Calculated properties

## Mg2CdIn in P4/mmm
DFT-r2SCAN results
formation energy from the elements: -0.11 eV per atom